[hybrid DFT (HSE06)] O vacancy binding two H atoms in amorphous Ga-Zn-O (Ga:Zn = 2:1), mean across sites (remark: a learned potential made the glass; not checked against measurements): reaction energy per H of filling the vacancy from H2 gas (negative if favourable) (charge 0 when empty and 0 when filled, Fermi level at the conduction band minimum) = 0.09 eV, reaction energy per H of filling the vacancy from H2 gas (negative if favourable) (charge +2 when empty and 0 when filled, Fermi level at the conduction band minimum) = -0.42 eV
[hybrid DFT (HSE06)] O vacancy occupied by a single H atom in amorphous In-Ga-Zn-O (In:Ga:Zn = 1:1:4), averaged over 3 sites with neighbourhood 1 Ga + 2 Zn (remark: a learned potential made the glass; not checked against measurements): reaction energy per H of filling the vacancy from H2 gas (negative if favourable) (charge 0 when empty and +1 when filled, Fermi level at the conduction band minimum) = -0.26 eV, reaction energy per H of filling the vacancy from H2 gas (negative if favourable) (charge +2 when empty and +1 when filled, Fermi level at the conduction band minimum) = -0.77 eV
[DD-PBE0] single H substituting for one O in amorphous Ga–Zn oxide of composition Ga:Zn = 1:1, mean across sites (remark: a learned potential made the glass; not checked against measurements): reaction energy per H of filling the vacancy from H2 gas (negative if favourable) (charge 0 when empty and +1 when filled, Fermi level at the conduction band minimum) = 0.61 eV, reaction energy per H of filling the vacancy from H2 gas (negative if favourable) (charge +2 when empty and +1 when filled, Fermi level at the conduction band minimum) = -1.71 eV
[DFT (r2SCAN)] O vacancy binding two H atoms in amorphous In-Ga-O (In:Ga = 3:1), mean across sites (remark: a learned potential made the glass; not checked against measurements): reaction energy per H of filling the vacancy from H2 gas (negative if favourable) (charge 0 when empty and 0 when filled, Fermi level at the conduction band minimum) = 0.18 eV, reaction energy per H of filling the vacancy from H2 gas (negative if favourable) (charge +2 when empty and 0 when filled, Fermi level at the conduction band minimum) = 0.70 eV